First-principles data

1. non-polar orthorhombic (Pbcn) HfO2 with La on 12.5% of the cation sites and compensating vacancies on 3.12% of the O sites, stress-free, one quasi-random Hf28La4O62 cell: HSE06 on r²SCAN+rVV10 geometries (remark: not checked against measurements) relative energy with respect to the ferroelectric Pca2_1 phase 27.7 meV per formula unit
2. tetragonal P42/nmc Hf0.5Zr0.5O2 with Ca substituting 9.38% of the cation sites and charge-compensating vacancies on 4.69% of the O sites, stress-free, one quasi-random Zr15Hf14Ca3O61 cell: GGA-PBEsol (remark: the same calculation in r2SCAN+rVV10 missed its lab check; a more distorted form of the stress-free polar phase is lower; the tetragonal cell is distorted, and is tetragonal only on average; nearer to cubic than to tetragonal) relative energy with respect to the ferroelectric Pca2_1 phase -77.0 meV per formula unit
3. m-HfO2 (space group P21/c) with substitutional Gd at 12.5% and Ti at 6.25% of cation sites plus charge-compensating vacancies at 3.12% of O sites, stress-free, one quasi-random Hf26Gd4Ti2O62 cell: HSE06 on r²SCAN+rVV10 geometries (remark: not checked against measurements; the polar phase is strongly distorted) relative energy with respect to the ferroelectric Pca2_1 phase -38.4 meV per formula unit
4. m-Hf0.5Zr0.5O2 (space group P21/c) with substitutional Y at 6.25% and Ti at 3.12% of cation sites plus charge-compensating vacancies at 1.56% of O sites, stress-free, one quasi-random Zr15Hf14Y2TiO63 cell: HSE06 on r²SCAN+rVV10 geometries (remark: not checked against measurements) relative energy with respect to the ferroelectric Pca2_1 phase -61.3 meV per formula unit
5. tetragonal (P42/nmc) ZrO2 with Co on 3.12% of the cation sites and compensating vacancies on 1.56% of the O sites, stress-free, one quasi-random Zr31CoO63 cell: LDA (remark: the same calculation in r2SCAN+rVV10 missed its lab check) relative energy with respect to the ferroelectric Pca2_1 phase -1.3 meV per formula unit
6. antipolar Pbca Hf0.5Zr0.5O2 co-doped with 12.5% La and 6.25% Ti on the cation sublattice and charge-compensated by 3.12% vacancies on the O sublattice, stress-free, one quasi-random Hf13Zr13La4Ti2O62 cell: r²SCAN (remark: not checked against measurements) relative energy with respect to the ferroelectric Pca2_1 phase -14.7 meV per formula unit
7. monoclinic (P21/c) Hf0.5Zr0.5O2 with Ce on 9.38% of the cation sites, stress-free, one quasi-random Zr15Hf14Ce3O64 cell: LDA (remark: not checked against measurements) relative energy with respect to the ferroelectric Pca2_1 phase -20.8 meV per formula unit
8. ZrO2, tetragonal, S.G. P42/nmc, cation sites 6.25% La and 6.25% Ta, stress-free, one quasi-random Zr28La2Ta2O64 cell: GGA-PBEsol (remark: the same calculation in r2SCAN+rVV10 missed its lab check) relative energy with respect to the ferroelectric Pca2_1 phase 8.0 meV per formula unit
9. Al,Nb co-doped antipolar orthorhombic Pbca HfO2 with 3.12% Al and 3.12% Nb on the cation sites, stress-free, one quasi-random Hf30AlNbO64 cell: GGA-PBEsol (remark: not checked against measurements) relative energy with respect to the ferroelectric Pca2_1 phase -12.3 meV per formula unit
10. antipolar orthorhombic Pbca ZrO2 with a germanium cation fraction of 6.25%, stress-free, one quasi-random Zr30Ge2O64 cell: HSE06 on r²SCAN+rVV10 geometries (remark: not checked against measurements) relative energy with respect to the ferroelectric Pca2_1 phase 27.2 meV per formula unit
11. Lu-doped monoclinic ZrO2 (P21/c) with Lu on 12.5% of cation sites and charge-compensating vacancies on 3.12% of O sites, stress-free, one quasi-random Zr28Lu4O62 cell: GGA-PBEsol (remark: not checked against measurements) relative energy with respect to the ferroelectric Pca2_1 phase -38.2 meV per formula unit
12. non-polar orthorhombic (Pbcn) HfO2 with N on 9.38% of the anion sites and compensating vacancies on 4.69% of the O sites, stress-free, Hf32O55N6 cell: HSE06 on r²SCAN+rVV10 geometries (remark: not checked against measurements) relative energy with respect to the ferroelectric Pca2_1 phase 108.1 meV per formula unit
13. antipolar orthorhombic (Pbca) ZrO2 with Ti on 18.8% of the cation sites, stress-free, one quasi-random Zr26Ti6O64 cell: r²SCAN+rVV10 (remark: not checked against measurements) relative energy with respect to the ferroelectric Pca2_1 phase -2.1 meV per formula unit
14. Sc,Ta co-doped antipolar orthorhombic Pbca Hf0.5Zr0.5O2 with 6.25% Sc and 6.25% Ta on the cation sites, stress-free, one quasi-random Hf14Zr14Sc2Ta2O64 cell: LDA (remark: not checked against measurements) relative energy with respect to the ferroelectric Pca2_1 phase -15.0 meV per formula unit
15. tetragonal P42/nmc HfO2 with B substituting 6.25% of the cation sites and charge-compensating vacancies on 1.56% of the O sites, stress-free, one quasi-random Hf30B2O63 cell: HSE06 on r²SCAN+rVV10 geometries (remark: the same calculation in r2SCAN+rVV10 missed its lab check; the tetragonal cell is distorted, and is tetragonal only on average) relative energy with respect to the ferroelectric Pca2_1 phase 18.1 meV per formula unit
16. vacancy-compensated Ba-doped HfO2 in the antipolar Pbca structure, 6.25% Ba on cation sites, 3.12% V_O on O sites, stress-free, one quasi-random Hf30Ba2O62 cell: GGA-PBEsol (remark: not checked against measurements) relative energy with respect to the ferroelectric Pca2_1 phase -23.8 meV per formula unit
17. vacancy-compensated Y-doped Hf0.5Zr0.5O2 in the antipolar Pbca structure, 6.25% Y on cation sites, 1.56% V_O on O sites, stress-free, one quasi-random Hf15Zr15Y2O63 cell: HSE06 on r²SCAN+rVV10 geometries (remark: not checked against measurements) relative energy with respect to the ferroelectric Pca2_1 phase -6.5 meV per formula unit
18. antipolar orthorhombic Pbca ZrO2 with a tin cation fraction of 12.5%, stress-free, one quasi-random Zr28Sn4O64 cell: HSE06 on r²SCAN+rVV10 geometries (remark: not checked against measurements) relative energy with respect to the ferroelectric Pca2_1 phase 0.9 meV per formula unit
19. (La,Ce):ZrO2, tetragonal P42/nmc, 12.5% La plus 6.25% Ce cation-site substitution with compensating vacancies on 3.12% of O sites, stress-free, one quasi-random Zr26La4Ce2O62 cell: LDA (remark: the same calculation in r2SCAN+rVV10 missed its lab check; the polar phase is strongly distorted; the tetragonal cell is distorted, and is tetragonal only on average) relative energy with respect to the ferroelectric Pca2_1 phase -31.4 meV per formula unit
20. tetragonal (P42/nmc) Hf0.5Zr0.5O2 with La on 6.25% of the cation sites and F on 3.12% of the anion sites, stress-free, one quasi-random Hf15Zr15La2O62F2 cell: GGA-PBEsol (remark: the same calculation in r2SCAN+rVV10 missed its lab check) relative energy with respect to the ferroelectric Pca2_1 phase 37.1 meV per formula unit
21. tetragonal (P42/nmc) Hf0.5Zr0.5O2 with In on 12.5% of the cation sites and Nb on 12.5% of the cation sites, stress-free, one quasi-random Hf12Zr12In4Nb4O64 cell: r²SCAN+rVV10 (remark: this method missed its lab check) relative energy with respect to the ferroelectric Pca2_1 phase 36.5 meV per formula unit
22. Sc,Ta co-doped antipolar orthorhombic Pbca ZrO2 with 12.5% Sc and 12.5% Ta on the cation sites, stress-free, one quasi-random Zr24Sc4Ta4O64 cell: r²SCAN (remark: not checked against measurements) relative energy with respect to the ferroelectric Pca2_1 phase -10.1 meV per formula unit
23. monoclinic (P21/c) ZrO2 with Sc on 6.25% of the cation sites, compensating vacancies on 1.56% of the O sites and uncompensated vacancies on 1.56% of the O sites, stress-free, one quasi-random Zr30Sc2O62 cell: LDA (remark: not checked against measurements) relative energy with respect to the ferroelectric Pca2_1 phase -32.2 meV per formula unit
24. Lu,Nb co-doped antipolar orthorhombic Pbca ZrO2 with 6.25% Lu and 6.25% Nb on the cation sites, stress-free, one quasi-random Zr28Lu2Nb2O64 cell: HSE06 on r²SCAN+rVV10 geometries (remark: not checked against measurements) relative energy with respect to the ferroelectric Pca2_1 phase -6.1 meV per formula unit